Computed values

monoclinic barium strontium cobalt oxide (BaSr₂Co₃O₆) (space group C2, no. 5) by GGA-PBE (remark: doubtful: it includes the strain energy of another functional's geometry) → ΔH_mix relative to BaCoO₂ (P3121) and SrCoO₂ (P3121) 0.116 meV per atom